DFT results

Calculations on CoCu2Br4(101) surface (I-42m) (14.8 Å thick layer) with r2SCAN meta-GGA yield a max. atomic spin moment m_s of 2.474 Bohr magnetons.
Calculations on neutral N in an interstitial position in Zr5Hf4Mg (P4/mmm) (40-atom supercell) with r2SCAN+SOC yield an average DOS within approximately ±0.4 eV of the Fermi level of 1.120 states/eV per atom.
With r2SCAN meta-GGA, we obtain for Ba6Cu3Al2Ga19 (P2) (far pair) (remark: doubtful) an average DOS within approximately ±0.4 eV of the Fermi level of 0.333 states/eV per atom.
Calculations on ordered Pt5Se0.5S3.5 (P1) with r2SCAN meta-GGA yield a formation energy of -0.42 eV per atom.
Calculations on SnLaMg(100) surface (P4/nmm) (4.6 Å thick layer) with r2SCAN+SOC yield a theoretical band-gap energy of 0.00 eV.
Calculations on Sb substituting for P in In4NPAs2 (Pmm2) (1 in 4) with HSE06 hybrid DFT yield a substitutional energy of 0.41 eV.
Calculations on an Ag substitutional on Au (next to 6 Al and 4 Au) in Al2Au3 (Pnma) (on 1 of 24 sublattice sites) with r2SCAN+SOC yield an average DOS within approximately ±0.4 eV of the Fermi level of 0.226 states/eV per atom.
Calculations on Sc5N4 (R-3m) with DFT (PBEsol) yield a bulk elastic modulus of 153 GPa.
With r2SCAN meta-GGA, we obtain for In8AuNi3 (Ibam) a formation energy of -0.14 eV per atom.
Calculations on CuCo7(100) surface (Imm2) (6.1 Å thick layer) with DFT (PBEsol) yield a total magnetic moment per atom of 1.51 μB per atom.
With vdW-DF3-opt2, we obtain for the (110) surface of Ta3Mo (Fm-3m) (6.9 Å film) an average DOS within approximately ±0.2 eV of the Fermi level of 1.113 states/eV per atom.
With PBEsol+D3(BJ), we obtain for a neutral Sb antisite on the Zn site in Zn2Au2Ca3Sb4 (P-3m1) (44-atom supercell) an average DOS within approximately ±0.4 eV of the Fermi level of 0.180 states/eV per atom.
Calculations on a neutral In vacancy (site 1 of 2) in Y12In3Al (P4/mmm) (32-atom cell) with r2SCAN meta-GGA yield an average DOS within approximately ±0.4 eV of the Fermi level of 1.319 states/eV per atom.
Calculations on a sheet of ZrSSe (Pmn21) (3 monolayers) with rVV10 yield a hole effective mass (harmonic mean over directions) of 0.226 m_0.
Calculations on Zn substituting for Co in Ca3ScCoO6 (R-3c) (1 in 4) with DFT (PBEsol) yield a total spin magnetic moment of the cell of 1 Bohr magnetons and a max. atomic spin moment m_s of 0.282 Bohr magnetons.
With r2SCAN meta-GGA, we obtain for Cu2Zr2P3 (P-1) an average DOS within approximately ±0.4 eV of the Fermi level of 0.343 states/eV per atom.
With HSE06 hybrid DFT, we obtain for SnBa5S6(010) surface (C2/m) (19.9 Å thick layer) a theoretical band-gap energy of 2.30 eV.
With DFT (PBEsol), we obtain for a Ti substitutional on vanadium in VCuMgO4 (Cmcm) (on 1 of 6 sublattice sites) a total spin magnetic moment of the cell of 1 Bohr magnetons and a max. atomic spin moment m_s of 0.181 Bohr magnetons.
Calculations on Al4FeSc2Ge2(001) surface (I4/mmm) (9.4 Å thick layer) with N12-SX (remark: doubtful: it includes the strain energy of another functional's geometry) yield a specific surface energy of 0.95 J m⁻².
With DFT-LDA, we obtain for a neutral Ni antisite on the In site in In4AgNi (P4/mmm) (24-atom supercell) an average DOS within approximately ±0.4 eV of the Fermi level of 0.495 states/eV per atom.
Calculations on PtTeSeS3 (P-1) with r2SCAN meta-GGA (remark: doubtful: it includes the strain energy of another functional's geometry) yield a formation energy of -0.14 eV per atom.
With HISS, we obtain for RhRu4Sc5(110) surface (P4/mmm) (4.5 Å thick layer) a vacuum work function of 3.42 eV.
With DFT (PBEsol), we obtain for a Ga substitutional on Zn (9-fold site) in Zn5PtY2 (P21/m) (on 1 of 20 sublattice sites) a substitutional energy of -0.45 eV.
With r2SCAN meta-GGA, we obtain for Ir2MnHf3 (P4/mmm) an average volume per atom of 16.8 A^3/atom.
Calculations on Mg2BaP2O8(10-11) surface (P-3) (4.0 Å thick layer) with HSE06 hybrid DFT yield a specific surface energy of 0.50 J m⁻².
Calculations on WTi3O8 (P2) with vdW-DF-cx yield a theoretical band-gap energy of 0.00 eV.
Calculations on Nb3Si2 (P4/mbm) with HSE06 hybrid DFT yield an average DOS within approximately ±0.4 eV of the Fermi level of 0.458 states/eV per atom.
With r2SCAN meta-GGA, we obtain for SnSiTe3 (C2/m) an average volume per atom of 35.5 A^3/atom.
Calculations on Al3Cu2NiZr3 (P31m) with HSE06 hybrid DFT yield an average DOS within approximately ±0.4 eV of the Fermi level of 0.414 states/eV per atom.
With optB86b-vdW, we obtain for BeMgSi2P4 (I-4) (remark: doubtful: it includes the strain energy of another functional's geometry) a formation energy of -0.38 eV per atom.
Calculations on Al3Rh (P63/mmc) with WC yield an average DOS within approximately ±0.2 eV of the Fermi level of 0.211 states/eV per atom.
With HSEsol, we obtain for MoV3(110) surface (Cmcm) (9.8 Å thick layer) (remark: doubtful: it includes the strain energy of another functional's geometry) a specific surface energy of 3.19 J m⁻².